Computed values

According to PBEsol, MgGeN<sub>2</sub> (space group P3m1) (sheared by +6.75% between the [1-100] and [0001] axes) (remark: without LO-TO splitting) has a highest Γ-point phonon frequency of 816 cm-1.

According to PBEsol, SnC2O6 (space group C2) (remark: without LO-TO splitting) has a highest Γ-point phonon frequency of 1124 cm-1.